At the HSE06 level, Sc2AlN3 in P-3m1 shows a computed smallest valence-to-conduction band gap at the same k-point of 3.006 eV.